Q: What does GW (G0W0@PBE) give for beta-Y2Si2O7 (C2/m)?
A: The calculated E_g (direct) is 6.950 eV.

Q: What does DFT-PBE give for HfZrTi2O8 (I-4)?
A: The volume is 11 Å3/atom.